First-principles data

aqueous-phase [AsO₂(HO₂)(OH)]− (tetrahedral, singlet, ligand bound by 1 O, protonated at O; ligand, in any protonation state: peroxide) was studied in B3LYP-D4/C-PCM with no outer waters, where its bond length from As to the ligand's O equals 1.837 Å, its bond length from As to oxo equals 1.654 Å and its bond length from As to hydroxide equals 1.779 Å.